Calculated properties

crystal; symmetry; system; theory; remark; charge-state transition level (0/+1) referenced to the VBM [eV]; charge-state transition level (0/+1) under the CBM [eV]; charge-state transition level (-1/0) referenced to the VBM [eV]; charge-state transition level (-1/0) under the CBM [eV]
ordered In0.125Al0.875N; Cm; Co-for-Al substitution, chemically ordered alloy, 4b site, 4 N neighbors, mean bond length 1.89 Å; DD-RSH-CAM; "less sure for a partly filled d or f shell; this method missed its lab check"; 0.45; 4.77; 2.41; 2.82